[DFT-PBEsol] hexagonal Ge3Si (space group P63mc): lowest zone-centre optic mode frequency (negative when imaginary) = 49.49 cm^-1
[PET-OMat-S (machine-learned potential)] trigonal Au3CuSn4 (space group P-3m1): modulus of rigidity (Hill average) = 22.98 GPa, E_VRH = 62.27 GPa, elastic stiffness constant C11 = 93.74 GPa, elastic stiffness constant C12 = 58.50 GPa, elastic stiffness constant C13 = 53.23 GPa, elastic stiffness constant C33 = 129.3 GPa
[SevenNet-0 (machine-learned potential)] rhombohedral Rb4AsF (space group R-3m): modulus of rigidity (Hill average) = 4.93 GPa, E_VRH = 13.55 GPa, elastic stiffness constant C11 = 21.92 GPa, elastic stiffness constant C12 = 16.36 GPa, elastic stiffness constant C13 = 13.22 GPa, elastic stiffness constant C33 = 34.23 GPa
[PET-MAD-S 1.6 (machine-learned potential)] trigonal Ru2PtAg (space group P3m1), +3% (0001) biaxial strain: average volume per atom = 15.4 Å³/atom